DFT results

When the (100) surface of VMnP (space group P4/nmm) (8.7 Å film) is calculated with PBE (remark: doubtful), the E_surf is 2.1 J m⁻².
When B substituting for C (site 4 of 4) in Sn2Si3C4Ge (space group Cm) (1 in 12) is calculated with PBEsol, the electronic density of states near the Fermi level (within about 0.4 eV) is 0.096 states/eV per atom.
We ran PBEsol on zinc-blende SiGe (space group F-43m) and found that its volume is 21 Å³/atom.
When a (001) surface slab of Cu (around 11 angstroms thick, outermost copper swapped out for platinum) is calculated with PBE, the electronic density of states near the Fermi level (within about 0.2 eV) is 0.668 states/eV per atom.